Simulation summary

Compound & Symmetry & Method & Result \\
\hline
Rb2KVF6 & P-1 & r²SCAN+U & electron density of states mass 16 m_e; effective density of conduction states at 300 K 1.6e+21 per cm³; distance to the next conduction band of its spin 2.17 eV; distance to the conduction bottom of the other spin 1.24 eV; hole density of states mass 20 m_e; effective density of valence states at 300 K 2.3e+21 per cm³ \\
ThAg2 & P6/mmm & r2SCAN & energy of formation -0.16 eV per atom \\
SrNi(PO4)2 & C2/m & r²SCAN+U & distance to the next valence band 0.00 eV \\
CaNiRh & Imma & r2SCAN & field gradient Vzz (Ca) -0.52 ×10²¹ V/m²; field gradient's asymmetry (Ca) 0.91; quadrupole coupling size (Ca) 0.509 MHz; highest NQR line (Ca) 0.099 MHz; field gradient Vzz (Ni) -0.64 ×10²¹ V/m²; field gradient's asymmetry (Ni) 0.82 \\
BaCdOTe & P6$_3$mc, hexagonal & r²SCAN+rVV10 & mean electron mass 0.22 electron masses \\
rubidium potassium palladium fluoride (Rb$_2$KPdF$_6$) & I4/m, tetragonal & HSE06 & computed least direct gap 3.06 eV \\
niobium chromium gallium carbide (NbCrGaC) & P$\bar{3}$m1, trigonal & r2SCAN & field gradient Vzz (Nb) 2.27 ×10²¹ V/m²; field gradient's asymmetry (Nb) 0.00; quadrupole coupling size (Nb) 17.6 MHz; highest NQR line (Nb) 2.93 MHz; field gradient Vzz (Cr) 1.00 ×10²¹ V/m²; field gradient's asymmetry (Cr) 0.00 \\
CsRbAuAs & P21/m & r²SCAN+rVV10 shifted to the HSE06 gap & computed onset above band gap 0.22 eV; onset of direct absorption at 10 per μm 2.35 eV; direct absorption at 589 nm 2.4 per μm; efficiency of an ideal solar cell 0.5 μm thick by direct absorption 23.5 % \\